First-principles data

According to mBEEF, a N-on-C substitution (site 1 of 8) in NbSi<sub>3</sub>C<sub>4</sub> (space group Pm) (substituted fraction x = 1/16) has a density of electronic states g(E) within roughly 0.4 eV on either side of the Fermi level of 0.206 states/eV per atom.